{"compound": "FeRaO3", "space_group": "R3m", "method": "r2SCAN+U shifted to the HSE06 gap", "calculated onset above band gap [eV]": 0.05, "onset of direct absorption at 10 per μm [eV]": 2.26, "direct absorption at 589 nm [per μm]": 3.4, "efficiency of an ideal solar cell 0.5 μm thick by direct absorption [%]": 20.8}
{"compound": "MgV8P12O48", "space_group": "P1", "method": "r2SCAN+U shifted to the HSE06 gap", "calculated onset above band gap [eV]": 0.04, "onset of direct absorption at 10 per μm [eV]": 3.48, "direct absorption at 589 nm [per μm]": 0.27, "efficiency of an ideal solar cell 0.5 μm thick by direct absorption [%]": 19.5}
{"compound": "bismuth nickel manganese oxide", "space_group": "C2/c", "method": "r2SCAN+U shifted to the HSE06 gap", "calculated onset above band gap [eV]": 0.43, "onset of direct absorption at 10 per μm [eV]": 3.11, "direct absorption at 589 nm [per μm]": 0.00, "efficiency of an ideal solar cell 0.5 μm thick by direct absorption [%]": 9.4}
{"compound": "Cd3CuCl8", "space_group": "C2/m", "method": "r2SCAN+rVV10 shifted to the HSE06 gap", "calculated onset above band gap [eV]": 0.57, "onset of direct absorption at 10 per μm [eV]": 3.34, "direct absorption at 589 nm [per μm]": 0.00, "efficiency of an ideal solar cell 0.5 μm thick by direct absorption [%]": 4.1}
{"compound": "PuTb2Rb2S6", "space_group": "C2/m", "method": "r2SCAN+rVV10 shifted to the HSE06 gap", "remark": "4f levels left out", "calculated onset above band gap [eV]": 0.12, "onset of direct absorption at 10 per μm [eV]": 3.16, "direct absorption at 589 nm [per μm]": 0.00, "efficiency of an ideal solar cell 0.5 μm thick by direct absorption [%]": 12.5}
{"compound": "In3NaS5", "space_group": "Pbam", "method": "r2SCAN shifted to the HSE06 gap", "calculated onset above band gap [eV]": 0.36, "onset of direct absorption at 10 per μm [eV]": 3.19, "direct absorption at 589 nm [per μm]": 0.00, "efficiency of an ideal solar cell 0.5 μm thick by direct absorption [%]": 10.5}
{"compound": "AuRb3H6", "space_group": "I4/mmm", "method": "r2SCAN shifted to the HSE06 gap", "calculated onset above band gap [eV]": 1.48, "onset of direct absorption at 10 per μm [eV]": 3.89, "direct absorption at 589 nm [per μm]": 0.00, "efficiency of an ideal solar cell 0.5 μm thick by direct absorption [%]": 0.2}
{"compound": "stibnite Sb2S3", "space_group": "Pnma", "method": "r2SCAN+rVV10 shifted to the HSE06 gap", "calculated onset above band gap [eV]": 0.16, "onset of direct absorption at 10 per μm [eV]": 2.42, "direct absorption at 589 nm [per μm]": 5.8, "efficiency of an ideal solar cell 0.5 μm thick by direct absorption [%]": 21.0}
{"compound": "RbTl2AuO2", "space_group": "Pnnm", "method": "r2SCAN+rVV10 shifted to the HSE06 gap", "calculated onset above band gap [eV]": 0.22, "onset of direct absorption at 10 per μm [eV]": 2.86, "direct absorption at 589 nm [per μm]": 2.7, "efficiency of an ideal solar cell 0.5 μm thick by direct absorption [%]": 23.9}
{"compound": "ScRbGeS3", "space_group": "P21/m", "method": "r2SCAN+rVV10 shifted to the HSE06 gap", "calculated onset above band gap [eV]": 0.09, "onset of direct absorption at 10 per μm [eV]": 2.59, "direct absorption at 589 nm [per μm]": 4.2, "efficiency of an ideal solar cell 0.5 μm thick by direct absorption [%]": 24.0}
{"compound": "FeCu2Li3O6", "space_group": "C2/m", "method": "r2SCAN+U shifted to the HSE06 gap", "calculated onset above band gap [eV]": 0.34, "onset of direct absorption at 10 per μm [eV]": 2.82, "direct absorption at 589 nm [per μm]": 0.00, "efficiency of an ideal solar cell 0.5 μm thick by direct absorption [%]": 12.9}
{"compound": "Bi3O5", "space_group": "P-1", "method": "r2SCAN shifted to the HSE06 gap", "calculated onset above band gap [eV]": 0.16, "onset of direct absorption at 10 per μm [eV]": 2.55, "direct absorption at 589 nm [per μm]": 0.00, "efficiency of an ideal solar cell 0.5 μm thick by direct absorption [%]": 14.2}
{"compound": "NpYLi2S4", "space_group": "P2/m", "method": "r2SCAN shifted to the HSE06 gap", "calculated onset above band gap [eV]": 0.22, "onset of direct absorption at 10 per μm [eV]": 2.51, "direct absorption at 589 nm [per μm]": 2.8, "efficiency of an ideal solar cell 0.5 μm thick by direct absorption [%]": 19.6}
{"compound": "AlYSe3", "space_group": "Pm", "method": "r2SCAN+rVV10 shifted to the HSE06 gap", "calculated onset above band gap [eV]": 0.07, "onset of direct absorption at 10 per μm [eV]": 2.74, "direct absorption at 589 nm [per μm]": 0.00, "efficiency of an ideal solar cell 0.5 μm thick by direct absorption [%]": 13.0}
{"compound": "Rb3As2Br9", "space_group": "P-3m1", "method": "r2SCAN+rVV10 shifted to the HSE06 gap", "calculated onset above band gap [eV]": 0.05, "onset of direct absorption at 10 per μm [eV]": 2.83, "direct absorption at 589 nm [per μm]": 0.00, "efficiency of an ideal solar cell 0.5 μm thick by direct absorption [%]": 11.9}
{"compound": "AgFeOSe", "space_group": "P4/nmm", "method": "r2SCAN shifted to the HSE06 gap", "calculated onset above band gap [eV]": 0.86, "onset of direct absorption at 10 per μm [eV]": 1.58, "direct absorption at 589 nm [per μm]": 53, "efficiency of an ideal solar cell 0.5 μm thick by direct absorption [%]": 6.8}
{"compound": "NbFeF6", "space_group": "P-1", "method": "r2SCAN+U shifted to the HSE06 gap", "calculated onset above band gap [eV]": 0.15, "onset of direct absorption at 10 per μm [eV]": 3.69, "direct absorption at 589 nm [per μm]": 0.00, "efficiency of an ideal solar cell 0.5 μm thick by direct absorption [%]": 6.3}
{"compound": "RbCuIrCl6", "space_group": "C2", "method": "r2SCAN+rVV10 shifted to the HSE06 gap", "calculated onset above band gap [eV]": 0.06, "onset of direct absorption at 10 per μm [eV]": 1.88, "efficiency of an ideal solar cell 0.5 μm thick by direct absorption [%]": 20.9}
{"compound": "C32H26O2", "space_group": "P-1", "method": "r2SCAN+rVV10 shifted to the HSE06 gap", "calculated onset above band gap [eV]": 0.00, "onset of direct absorption at 10 per μm [eV]": 2.25, "direct absorption at 589 nm [per μm]": 0.00, "efficiency of an ideal solar cell 0.5 μm thick by direct absorption [%]": 12.0}
{"compound": "Fr2Cd2Te2S", "space_group": "C2/m", "method": "r2SCAN+rVV10 shifted to the HSE06 gap", "calculated onset above band gap [eV]": 0.12, "onset of direct absorption at 10 per μm [eV]": 2.96, "direct absorption at 589 nm [per μm]": 0.00, "efficiency of an ideal solar cell 0.5 μm thick by direct absorption [%]": 13.8}
{"compound": "MoNbAgO6", "space_group": "P-31c", "method": "r2SCAN shifted to the HSE06 gap", "calculated onset above band gap [eV]": 0.24, "onset of direct absorption at 10 per μm [eV]": 2.59, "direct absorption at 589 nm [per μm]": 0.00, "efficiency of an ideal solar cell 0.5 μm thick by direct absorption [%]": 15.5}
{"compound": "HgInSeCl", "space_group": "P3m1", "method": "r2SCAN+rVV10 shifted to the HSE06 gap", "calculated onset above band gap [eV]": 1.16, "onset of direct absorption at 10 per μm [eV]": 2.77, "direct absorption at 589 nm [per μm]": 0.00, "efficiency of an ideal solar cell 0.5 μm thick by direct absorption [%]": 5.5}
{"compound": "Rh2CaO6", "space_group": "P-31m", "method": "r2SCAN shifted to the HSE06 gap", "calculated onset above band gap [eV]": 0.01, "onset of direct absorption at 10 per μm [eV]": 1.19, "direct absorption at 589 nm [per μm]": 51, "efficiency of an ideal solar cell 0.5 μm thick by direct absorption [%]": 33.0}
{"compound": "TbCsSe4", "space_group": "P4/nbm", "method": "r2SCAN+rVV10 shifted to the HSE06 gap", "remark": "4f levels left out", "calculated onset above band gap [eV]": 1.16, "onset of direct absorption at 10 per μm [eV]": 2.71, "direct absorption at 589 nm [per μm]": 0.00, "efficiency of an ideal solar cell 0.5 μm thick by direct absorption [%]": 6.4}
{"compound": "Ga6GeTe10", "space_group": "C2", "method": "r2SCAN+rVV10 shifted to the HSE06 gap", "calculated onset above band gap [eV]": 0.29, "onset of direct absorption at 10 per μm [eV]": 2.37, "direct absorption at 589 nm [per μm]": 6.2, "efficiency of an ideal solar cell 0.5 μm thick by direct absorption [%]": 23.7}
{"compound": "Na2CsSb", "space_group": "Pmmn", "method": "r2SCAN+rVV10 shifted to the HSE06 gap", "calculated onset above band gap [eV]": 0.26, "onset of direct absorption at 10 per μm [eV]": 2.10, "direct absorption at 589 nm [per μm]": 10, "efficiency of an ideal solar cell 0.5 μm thick by direct absorption [%]": 26.8}
{"compound": "Cu2YPrO2S2", "space_group": "P4mm", "method": "r2SCAN shifted to the HSE06 gap", "remark": "4f levels left out", "calculated onset above band gap [eV]": 0.06, "onset of direct absorption at 10 per μm [eV]": 3.65, "direct absorption at 589 nm [per μm]": 0.00, "efficiency of an ideal solar cell 0.5 μm thick by direct absorption [%]": 7.3}
{"compound": "ScDy3Li4S8", "space_group": "R-3m", "method": "r2SCAN shifted to the HSE06 gap", "remark": "4f levels left out", "calculated onset above band gap [eV]": 0.92, "onset of direct absorption at 10 per μm [eV]": 3.82, "direct absorption at 589 nm [per μm]": 0.00, "efficiency of an ideal solar cell 0.5 μm thick by direct absorption [%]": 1.4}
{"compound": "VAlLa3S7", "space_group": "P63", "method": "r2SCAN shifted to the HSE06 gap", "calculated onset above band gap [eV]": 0.30, "onset of direct absorption at 10 per μm [eV]": 3.31, "direct absorption at 589 nm [per μm]": 0.00, "efficiency of an ideal solar cell 0.5 μm thick by direct absorption [%]": 7.0}
{"compound": "RuBr3Cl", "space_group": "Cmcm", "method": "r2SCAN+rVV10 shifted to the HSE06 gap", "calculated onset above band gap [eV]": 0.21, "onset of direct absorption at 10 per μm [eV]": 1.94, "direct absorption at 589 nm [per μm]": 14, "efficiency of an ideal solar cell 0.5 μm thick by direct absorption [%]": 22.2}
{"compound": "ScAgTe2", "space_group": "R-3m", "method": "r2SCAN+rVV10 shifted to the HSE06 gap", "calculated onset above band gap [eV]": 0.70, "onset of direct absorption at 10 per μm [eV]": 2.07, "direct absorption at 589 nm [per μm]": 13, "efficiency of an ideal solar cell 0.5 μm thick by direct absorption [%]": 14.2}
{"compound": "V3MgO6", "space_group": "P1", "method": "r2SCAN+U shifted to the HSE06 gap", "calculated onset above band gap [eV]": 0.24, "onset of direct absorption at 10 per μm [eV]": 2.00, "direct absorption at 589 nm [per μm]": 30, "efficiency of an ideal solar cell 0.5 μm thick by direct absorption [%]": 20.0}